| crystal | space group | method | λ at the reflectance dip [nm] | reflectivity at the bottom of the spectral dip [%] |
|---|---|---|---|---|
| Mg₂Pt₃Ge₂ | R3m | r2SCAN | 420 | 39 |
| La₄InGa₂ | R3̄m | r2SCAN | 580 | 54 |
| Sc₂Mg₂AuHgZn₂ | P4̄m2 | r2SCAN | 520 | 37 |
| Y₂RuIr | Fm3̄m | r2SCAN | 430 | 33 |